Compound	Symmetry	Functional	ΔE_f [eV/atom]
Cs2KUS4	P2/m	r2SCAN+rVV10	-1.59
Na3Fe2SnO6	C2	r2SCAN+U	-1.84
Y2NiIr4Si3	P-4m2	r2SCAN meta-GGA	-1.01
Sr2Eu(AsO4)2	R-3m	r2SCAN meta-GGA	-2.49